1. TaMn2B4 in #71, (001) face, Mn termination above B: r2SCAN meta-GGA E_surf 2.2 J/m²
2. SrPd2Bi2 in P21/m, (100) surface, ending in Bi over SrPdBi: r2SCAN+rVV10 E_surf 0.8 J/m²
3. Er in #194, (10-11) face, Er termination above Er: r2SCAN meta-GGA E_surf 1.1 J/m²
4. Fe5Ga2B2 in #64, (100) face, Ga termination above 2 Fe: r2SCAN meta-GGA E_surf 1.4 J/m²
5. TaS2 in #194, (0001) face, S termination above Ta: r2SCAN+rVV10 E_surf 0.1 J/m²
6. HP-LaPdSn, (10-10) face, half a layer of LaPdSn termination above Sn: r2SCAN meta-GGA E_surf 1.1 J/m²
7. Ca2TiO4 in #70, (001) face, 2 O termination above Ca2Ti: r2SCAN meta-GGA E_surf 0.9 J/m²
8. YCuS2 in P212121, (001) surface, ending in S over YCu: r2SCAN meta-GGA E_surf 0.6 J/m²
9. NaCN phase III, (010) face, NaCN termination above NaCN: r2SCAN meta-GGA E_surf 0.1 J/m²
10. BaCa(O2)2 in P-1, (1-10) surface, ending in O over BaCaO2: r2SCAN meta-GGA E_surf 0.5 J/m²
11. Yb3Pd2Ga9 in Immm, (011) surface, ending in half a plane of Ga over Ga and Pd: r2SCAN meta-GGA E_surf 1.2 J/m²
12. BiGeTe3 in #162, (10-12) face, Te termination above BiGe, Te, Te and Te: r2SCAN+rVV10 E_surf 0.4 J/m²
13. BaTeO3 in #11, (001) face, O termination above Te: r2SCAN meta-GGA E_surf 0.2 J/m²
14. SrMg2NiF8 in #65, (010) face, F termination above F and SrMg2NiF4: r2SCAN+U E_surf 0.5 J/m²
15. brownmillerite-type Ca2FeGaO5, (001) face, 2 O termination above O: r2SCAN+U E_surf 1.3 J/m²
16. K2NiO2 in #139, (001) face, K termination above O: r2SCAN+U E_surf 0.2 J/m²
17. Mo2NCl7 in #2, (10-1) face, half a layer of N termination above 2 Cl, 2 Cl, MoCl2, Mo, 2 Cl, Mo, MoCl2, 2 Cl, 2 Cl, 2 N, 2 Cl, 2 Cl, MoCl2 and Mo: r2SCAN+U+rVV10 E_surf 0.3 J/m²
18. Ba4HfRu3O12 in #166, (10-11) face, half a layer of Hf termination above Ba: r2SCAN meta-GGA E_surf 1.3 J/m²
19. Cr2C in #58, (010) face, Cr termination above C: r2SCAN meta-GGA E_surf 2.6 J/m²
20. Rh2Al5 in #194, (10-11) face, half a layer of Al termination above Al and 2 Rh: r2SCAN meta-GGA E_surf 1.8 J/m²
21. Ga7Te10 in #155, (01-12) face, Ga termination above Ga and Te: r2SCAN+rVV10 E_surf 0.6 J/m²
22. Li5La5Si4N12 in #117, (100) face, Si termination above LiN: r2SCAN meta-GGA E_surf 1.3 J/m²
23. MgSO4 in #63, (111) face, half a layer of Mg termination above O, 2 O, S and MgO: r2SCAN meta-GGA E_surf 0.7 J/m²
24. TmBi2O4Cl in #123, (001) face, half a layer of Cl termination above Bi: r2SCAN meta-GGA E_surf 0.4 J/m²
25. DyRu2SiC in #63, (001) face, half a layer of DySi termination above Ru: r2SCAN meta-GGA E_surf 2.3 J/m²
26. EuUI6 in C2/c, (110) surface, ending in I over Eu: r2SCAN+rVV10 E_surf 0.3 J/m²
27. W2As3 in C2/m, (001) surface, ending in WAs over As: r2SCAN meta-GGA E_surf 1.5 J/m²
28. Ca2MnTa2O8 in #15, (001) face, half a layer of O termination above half a layer of O, half a layer of O and O: r2SCAN+U E_surf 0.8 J/m²
29. Ba4Sn2O in #11, (010) face, half a layer of Ba termination above Ba2Sn2O and 2 Ba: r2SCAN meta-GGA E_surf 0.4 J/m²
30. Na2PdCl4 in #130, (100) face, Cl termination above Na: r2SCAN meta-GGA E_surf 0.3 J/m²
31. Y3AlN in #221, (110) face, half a layer of Y termination above YAlN: r2SCAN meta-GGA E_surf 1.5 J/m²
32. Hf6CN2 in #162, (10-10) face, Hf2N termination above Hf2C: r2SCAN meta-GGA E_surf 2.3 J/m²